Calculations on WMoSTe$_3$ (P2$_1$/m) with LDA (remark: doubtful: it includes the strain energy of another functional's geometry) yield an enthalpy of formation of -0.3 eV per atom.